DFT results

With HSEsol, we obtain for a sheet of Re2S2SeTe (remark: doubtful: this k-mesh is coarse for a metal) a vacuum work function of 4.87 eV. Calculations on MnB4 (Immm) (+2.4% biaxial strain in the (100) plane, other dimensions held) with PBEsol+DMFT yield a largest lasting magnetic moment of any d shell in the paramagnetic regime of 0.462 Bohr magnetons, a largest instantaneous d-shell magnetic moment of 1.817 Bohr magnetons and a quasiparticle mass enhancement factor m*/m_b of 1.942. With r2SCAN, we obtain for orthorhombic Pb₂BiScBa₂O₉ (Cmmm) a strong optical absorption onset E_onset at 10 μm⁻¹ of 2.644 eV, a spectral reflectance at 589 nm of 23.02 %, an index of refraction at 589 nm of 2.834, a 589 nm extinction coefficient of 0.166, an index of refraction at 193 nm of 2.029 and a 193 nm extinction coefficient of 0.942. With SevenNet-0 (machine-learned potential), we obtain for NaScTe2 (P63/mmc) an elastic stiffness coefficient c44 of 9.07 GPa, a ν (Hill average) of 0.324, a longitudinal wave velocity of the polycrystalline aggregate of 3.242 km s⁻¹, a transverse wave speed c_T in a polycrystalline solid of 1.655 km s⁻¹ and a θ_D from elastic constants of 178.2 K. Calculations on Ru5Ge2Si3 (P2/m) with MACE-MPA-0 (machine-learned potential) yield a frequency of the lowest Γ-point optical mode (negative values denote imaginary frequencies) of 97.30 cm⁻¹. Calculations on orthorhombic RePd₇Pt intermetallic (Imm2) with MGGAC yield an average DOS within approximately ±0.2 eV of the Fermi level of 0.998 states/eV per atom. With rVV10, we obtain for TiSnS2Se2 (C2/m) (+1.6% biaxial strain in the (100) plane) a calculated energy band gap of 0.00 eV. With PET-OMAD-S (machine-learned potential), we obtain for Mg3Zn3S5Se (P1) a V/N of 21.4 Å³ per atom.